The Mn-Si complex formed by replacing two Cu atoms with one Mn and one Si in copper (Fm3̄m) (108-atom host supercell) was studied in DFT (r2SCAN), where its Mn–Si distance in the lowest-energy configuration found equals 4.40 angstrom.